First-principles data

## AgIn₃P₂Se₂ (P4̄m2), electrons
HSE06+SOC results
Seebeck coefficient α for a doping density of 1e+18/cm³ at 600 K: -286 uV/K
Seebeck coefficient α for a doping density of 1e+19/cm³ at 600 K: -120 uV/K

## BaAsSe₂ (C2), electrons
HSE06+SOC results
Seebeck coefficient α for a doping density of 1e+18/cm³ at 600 K: -554 uV/K
Seebeck coefficient α for a doping density of 1e+19/cm³ at 600 K: -358 uV/K
Seebeck coefficient α for a doping density of 1e+20/cm³ at 600 K: -175 uV/K
Seebeck coefficient α for a doping density of 1e+21/cm³ at 600 K: -58 uV/K

## Ba₂CaSi₄B₂O₁₄ (I4̄2m), electrons
HSE06+SOC results
Seebeck coefficient α for a doping density of 1e+18/cm³ at 600 K: -503 uV/K
Seebeck coefficient α for a doping density of 1e+19/cm³ at 600 K: -307 uV/K
Seebeck coefficient α for a doping density of 1e+20/cm³ at 600 K: -131 uV/K

## orthorhombic BaF₂ (Pnma), holes
HSE06+SOC results
remark: The holes are so heavy that they may hop rather than move in bands, which the calculation assumes
Seebeck coefficient α for a doping density of 1e+18/cm³ at 600 K: 854 uV/K
Seebeck coefficient α for a doping density of 1e+19/cm³ at 600 K: 656 uV/K
Seebeck coefficient α for a doping density of 1e+20/cm³ at 600 K: 457 uV/K
Seebeck coefficient α for a doping density of 1e+21/cm³ at 600 K: 262 uV/K

## α-Na₂UO₄, electrons
r2SCAN+SOC results
remark: The electrons are so heavy that they may hop rather than move in bands, which the calculation assumes
Seebeck coefficient α for a doping density of 1e+18/cm³ at 600 K: -826 uV/K
Seebeck coefficient α for a doping density of 1e+19/cm³ at 600 K: -627 uV/K
Seebeck coefficient α for a doping density of 1e+20/cm³ at 600 K: -428 uV/K
Seebeck coefficient α for a doping density of 1e+21/cm³ at 600 K: -226 uV/K

## potassium platinum bromide (K₂PtBr₄) (P4/mmm), holes
r2SCAN+SOC results
remark: The undoped crystal's own electrons and holes change the coefficient by 10 μV/K or more up to 10¹⁸ per cm³ at 900 K, and the second set's often at heavier doping and lower temperature too. Those values hang on the gap, and on giving electrons and holes the same relaxation time. r2SCAN usually makes a gap too narrow. HSE06 gives these bands a gap of 2.53 eV
Seebeck coefficient α for a doping density of 1e+18/cm³ at 600 K: 763 uV/K
Seebeck coefficient α for a doping density of 1e+19/cm³ at 600 K: 564 uV/K
Seebeck coefficient α for a doping density of 1e+20/cm³ at 600 K: 367 uV/K
Seebeck coefficient α for a doping density of 1e+21/cm³ at 600 K: 177 uV/K

## potassium palladium hydride (K₃PdH₅) (P4/mbm), electrons
r2SCAN+SOC results
Seebeck coefficient α for a doping density of 1e+18/cm³ at 600 K: -665 uV/K
Seebeck coefficient α for a doping density of 1e+19/cm³ at 600 K: -467 uV/K
Seebeck coefficient α for a doping density of 1e+20/cm³ at 600 K: -274 uV/K
Seebeck coefficient α for a doping density of 1e+21/cm³ at 600 K: -112 uV/K

## beta-HgCrO₄, holes
HSE06+SOC results
Seebeck coefficient α for a doping density of 1e+18/cm³ at 600 K: 698 uV/K
Seebeck coefficient α for a doping density of 1e+19/cm³ at 600 K: 501 uV/K
Seebeck coefficient α for a doping density of 1e+20/cm³ at 600 K: 312 uV/K
Seebeck coefficient α for a doping density of 1e+21/cm³ at 600 K: 161 uV/K

## barium gallium telluride (BaGa₂Te₄) (Cccm), holes
HSE06+SOC results
Seebeck coefficient α for a doping density of 1e+18/cm³ at 600 K: 594 uV/K
Seebeck coefficient α for a doping density of 1e+19/cm³ at 600 K: 398 uV/K
Seebeck coefficient α for a doping density of 1e+20/cm³ at 600 K: 216 uV/K
Seebeck coefficient α for a doping density of 1e+21/cm³ at 600 K: 77 uV/K

## SrAl₂(P₂O₇)₂ (P1̄), electrons
HSE06+SOC results
Seebeck coefficient α for a doping density of 1e+18/cm³ at 600 K: -524 uV/K
Seebeck coefficient α for a doping density of 1e+19/cm³ at 600 K: -328 uV/K
Seebeck coefficient α for a doping density of 1e+20/cm³ at 600 K: -148 uV/K
Seebeck coefficient α for a doping density of 1e+21/cm³ at 600 K: -40 uV/K

## SrBi₆O₄(PO₄)₄ (P1̄), holes
HSE06+SOC results
remark: The holes are so heavy that they may hop rather than move in bands, which the calculation assumes
Seebeck coefficient α for a doping density of 1e+18/cm³ at 600 K: 782 uV/K
Seebeck coefficient α for a doping density of 1e+19/cm³ at 600 K: 584 uV/K
Seebeck coefficient α for a doping density of 1e+20/cm³ at 600 K: 385 uV/K
Seebeck coefficient α for a doping density of 1e+21/cm³ at 600 K: 188 uV/K

## SrZnAsF (P4/nmm), electrons
r2SCAN+SOC results
remark: The undoped crystal's own electrons and holes change the coefficient by 10 μV/K or more up to 10¹⁸ per cm³ at 900 K, and the second set's often at heavier doping and lower temperature too. Those values hang on the gap, and on giving electrons and holes the same relaxation time. r2SCAN usually makes a gap too narrow. HSE06 gives these bands a gap of 1.42 eV
Seebeck coefficient α for a doping density of 1e+18/cm³ at 600 K: -468 uV/K
Seebeck coefficient α for a doping density of 1e+19/cm³ at 600 K: -273 uV/K
Seebeck coefficient α for a doping density of 1e+20/cm³ at 600 K: -99 uV/K

## Li₅NCl₂ (R3̄m), electrons
HSE06+SOC results
Seebeck coefficient α for a doping density of 1e+18/cm³ at 600 K: -596 uV/K
Seebeck coefficient α for a doping density of 1e+19/cm³ at 600 K: -399 uV/K
Seebeck coefficient α for a doping density of 1e+20/cm³ at 600 K: -211 uV/K
Seebeck coefficient α for a doping density of 1e+21/cm³ at 600 K: -70 uV/K

## Cu2WS4 (P-42m), holes
r2SCAN+SOC results
Seebeck coefficient α for a doping density of 1e+18/cm³ at 600 K: 724 uV/K
Seebeck coefficient α for a doping density of 1e+19/cm³ at 600 K: 526 uV/K
Seebeck coefficient α for a doping density of 1e+20/cm³ at 600 K: 331 uV/K
Seebeck coefficient α for a doping density of 1e+21/cm³ at 600 K: 150 uV/K

## scandium selenide (Sc₂Se₃) (R3̄), holes
HSE06+SOC results
Seebeck coefficient α for a doping density of 1e+18/cm³ at 600 K: 530 uV/K
Seebeck coefficient α for a doping density of 1e+19/cm³ at 600 K: 336 uV/K
Seebeck coefficient α for a doping density of 1e+20/cm³ at 600 K: 164 uV/K
Seebeck coefficient α for a doping density of 1e+21/cm³ at 600 K: 57 uV/K

## Ag₂TiTeO₆ (R3), electrons
HSE06+SOC results
Seebeck coefficient α for a doping density of 1e+18/cm³ at 600 K: -509 uV/K
Seebeck coefficient α for a doping density of 1e+19/cm³ at 600 K: -314 uV/K
Seebeck coefficient α for a doping density of 1e+20/cm³ at 600 K: -146 uV/K
Seebeck coefficient α for a doping density of 1e+21/cm³ at 600 K: -44 uV/K

## Ba3Sr2CaTe6 (C2/m), electrons
r2SCAN+SOC results
Seebeck coefficient α for a doping density of 1e+18/cm³ at 600 K: -577 uV/K
Seebeck coefficient α for a doping density of 1e+19/cm³ at 600 K: -380 uV/K
Seebeck coefficient α for a doping density of 1e+20/cm³ at 600 K: -191 uV/K
Seebeck coefficient α for a doping density of 1e+21/cm³ at 600 K: -57 uV/K

## double perovskite Ba₂HoSbO₆, electrons
HSE06 results
Seebeck coefficient α for a doping density of 1e+18/cm³ at 600 K: -458 uV/K
Seebeck coefficient α for a doping density of 1e+19/cm³ at 600 K: -264 uV/K
Seebeck coefficient α for a doping density of 1e+20/cm³ at 600 K: -103 uV/K

## ZnGaAlTe2Se2 (P1), electrons
r2SCAN+SOC results
Seebeck coefficient α for a doping density of 1e+18/cm³ at 600 K: -526 uV/K
Seebeck coefficient α for a doping density of 1e+19/cm³ at 600 K: -332 uV/K
Seebeck coefficient α for a doping density of 1e+20/cm³ at 600 K: -173 uV/K
Seebeck coefficient α for a doping density of 1e+21/cm³ at 600 K: -75 uV/K

## lanthanum magnesium platinum oxide (La₂MgPtO₆) (R3̄), holes
HSE06+SOC results
Seebeck coefficient α for a doping density of 1e+18/cm³ at 600 K: 782 uV/K
Seebeck coefficient α for a doping density of 1e+19/cm³ at 600 K: 583 uV/K
Seebeck coefficient α for a doping density of 1e+20/cm³ at 600 K: 385 uV/K
Seebeck coefficient α for a doping density of 1e+21/cm³ at 600 K: 189 uV/K

## zinc hafnium nitride (ZnHfN₂) (P3m1), holes
r2SCAN+SOC results
Seebeck coefficient α for a doping density of 1e+18/cm³ at 600 K: 604 uV/K
Seebeck coefficient α for a doping density of 1e+19/cm³ at 600 K: 408 uV/K
Seebeck coefficient α for a doping density of 1e+20/cm³ at 600 K: 225 uV/K
Seebeck coefficient α for a doping density of 1e+21/cm³ at 600 K: 101 uV/K

## SrTaAsO₆ (P312), holes
r2SCAN+SOC results
remark: The holes are so heavy that they may hop rather than move in bands, which the calculation assumes
Seebeck coefficient α for a doping density of 1e+18/cm³ at 600 K: 853 uV/K
Seebeck coefficient α for a doping density of 1e+19/cm³ at 600 K: 655 uV/K
Seebeck coefficient α for a doping density of 1e+20/cm³ at 600 K: 456 uV/K
Seebeck coefficient α for a doping density of 1e+21/cm³ at 600 K: 258 uV/K

## indium aluminum antimonide (InAl₂Sb₃) (Cc), electrons
r2SCAN+SOC results
Seebeck coefficient α for a doping density of 1e+18/cm³ at 600 K: -612 uV/K
Seebeck coefficient α for a doping density of 1e+19/cm³ at 600 K: -416 uV/K
Seebeck coefficient α for a doping density of 1e+20/cm³ at 600 K: -230 uV/K
Seebeck coefficient α for a doping density of 1e+21/cm³ at 600 K: -90 uV/K

## KYGeS4 (P21), holes
HSE06+SOC results
Seebeck coefficient α for a doping density of 1e+18/cm³ at 600 K: 648 uV/K
Seebeck coefficient α for a doping density of 1e+19/cm³ at 600 K: 450 uV/K
Seebeck coefficient α for a doping density of 1e+20/cm³ at 600 K: 255 uV/K
Seebeck coefficient α for a doping density of 1e+21/cm³ at 600 K: 89 uV/K